Compound; Symmetry; Functional; Result
monoclinic GaBa₅At₅; C2/m, No. 12; r2SCAN+rVV10; "n(At 6p) per atom summed over filled states 5.7; occupied At 6p band center relative to the Fermi level -4.56 eV"
hexagonal K₃PoS₂; P-62m, No. 189; r2SCAN+rVV10; "n(K 3p) per atom summed over filled states 6.0; occupied K 3p band center relative to the Fermi level -14.30 eV; n(Po 6p) per atom summed over filled states 4.7; occupied Po 6p band center relative to the Fermi level -1.65 eV; n(S 3p) per atom summed over filled states 4.8; occupied S 3p band center relative to the Fermi level -2.67 eV"
tetragonal IrCoV₂; P4/mmm, No. 123; DFT (r2SCAN); "n(V 3d) per atom summed over filled states 3.9; occupied V 3d band center relative to the Fermi level -2.06 eV; n(Co 3d) per atom summed over filled states 7.8; occupied Co 3d band center relative to the Fermi level -2.02 eV; n(Ir 5d) per atom summed over filled states 7.9; occupied Ir 5d band center relative to the Fermi level -3.77 eV"
orthorhombic PdLa; Pnma, No. 62; DFT (r2SCAN); "n(La 5d) per atom summed over filled states 2.1; occupied La 5d band center relative to the Fermi level -2.11 eV; n(La 4f) per atom summed over filled states 0.2; occupied La 4f band center relative to the Fermi level -2.29 eV; n(Pd 4d) per atom summed over filled states 9.2; occupied Pd 4d band center relative to the Fermi level -3.35 eV"
monoclinic RuCoBa₂O₆; C2/m, No. 12; r2SCAN+U; "n(Ba 5p) per atom summed over filled states 5.9; Ba 5p-band center vs. VBM (occupied states) -11.22 eV; n(Co 3d) per atom summed over filled states 7.0; Co 3d-band center vs. VBM (occupied states) -3.68 eV; n(Ru 4d) per atom summed over filled states 5.6; Ru 4d-band center vs. VBM (occupied states) -4.27 eV"
LaYIn4; F-43m; DFT (r2SCAN); "n(In 5s) per atom summed over filled states 1.0; occupied In 5s band center relative to the Fermi level -5.72 eV; n(In 5p) per atom summed over filled states 2.1; occupied In 5p band center relative to the Fermi level -2.99 eV"
orthorhombic CoSmGe; Pnma, No. 62; DFT (r2SCAN); "n(Ge 4p) per atom summed over filled states 3.1; occupied Ge 4p band center relative to the Fermi level -2.79 eV"
monoclinic C₆H₁₀N₈O₈Zn₃; P2₁/c, No. 14; r2SCAN+rVV10; "n(Zn 3d) per atom summed over filled states 9.9; Zn 3d-band center vs. VBM (occupied states) -3.88 eV; n(C 2p) per atom summed over filled states 2.4; C 2p-band center vs. VBM (occupied states) -5.40 eV; n(O 2p) per atom summed over filled states 5.0; O 2p-band center vs. VBM (occupied states) -3.28 eV"
hexagonal In₂CuZr₆; P-62m, No. 189; DFT (r2SCAN); "n(Zr 4d) per atom summed over filled states 3.0; occupied Zr 4d band center relative to the Fermi level -1.29 eV; n(Cu 3d) per atom summed over filled states 9.5; occupied Cu 3d band center relative to the Fermi level -3.87 eV; n(In 5s) per atom summed over filled states 1.2; occupied In 5s band center relative to the Fermi level -5.81 eV"
triclinic V₂TaS₆; P-1, No. 2; r2SCAN+rVV10; "n(Ta 5d) per atom summed over filled states 3.6; n(V 3d) per atom summed over filled states 3.7; occupied V 3d band center relative to the Fermi level -2.68 eV; n(S 3p) per atom summed over filled states 4.5; occupied S 3p band center relative to the Fermi level -3.45 eV"
monoclinic Rh₂La₆N; P2₁/c, No. 14; DFT (r2SCAN); "n(La 5d) per atom summed over filled states 2.0; occupied La 5d band center relative to the Fermi level -1.71 eV; n(La 4f) per atom summed over filled states 0.2; occupied La 4f band center relative to the Fermi level -1.87 eV; n(Rh 4d) per atom summed over filled states 8.3; occupied Rh 4d band center relative to the Fermi level -2.57 eV"
tetragonal Ni₂CaGeSi; I4mm, No. 107; DFT (r2SCAN); "n(Ni 3d) per atom summed over filled states 8.9; occupied Ni 3d band center relative to the Fermi level -2.24 eV; n(Ge 4s) per atom summed over filled states 1.5; occupied Ge 4s band center relative to the Fermi level -9.14 eV; n(Ge 4p) per atom summed over filled states 3.4; occupied Ge 4p band center relative to the Fermi level -3.33 eV"
orthorhombic Pt₂Pd₃V; Cmmm, No. 65; DFT (r2SCAN); "n(V 3d) per atom summed over filled states 3.7; occupied V 3d band center relative to the Fermi level -2.15 eV; n(Pd 4d) per atom summed over filled states 9.2; occupied Pd 4d band center relative to the Fermi level -3.14 eV; n(Pt 5d) per atom summed over filled states 9.0; occupied Pt 5d band center relative to the Fermi level -3.27 eV"
monoclinic Pt₂IrRh₄Fe; P2/m, No. 10; DFT (r2SCAN); "n(Fe 3d) per atom summed over filled states 6.4; occupied Fe 3d band center relative to the Fermi level -3.69 eV; n(Rh 4d) per atom summed over filled states 8.2; occupied Rh 4d band center relative to the Fermi level -2.94 eV; n(Ir 5d) per atom summed over filled states 7.9; occupied Ir 5d band center relative to the Fermi level -3.63 eV"
Nb4Al2CN; P-3m1; DFT (r2SCAN); "n(N 2p) per atom summed over filled states 4.0; occupied N 2p band center relative to the Fermi level -5.99 eV"
orthorhombic MgBa₂SbAs; Cmc2₁, No. 36; r2SCAN+rVV10; "n(Ba 5p) per atom summed over filled states 6.0; Ba 5p-band center vs. VBM (occupied states) -13.23 eV; n(Sb 5s) per atom summed over filled states 1.8; Sb 5s-band center vs. VBM (occupied states) -8.13 eV; n(Sb 5p) per atom summed over filled states 4.9; Sb 5p-band center vs. VBM (occupied states) -1.21 eV"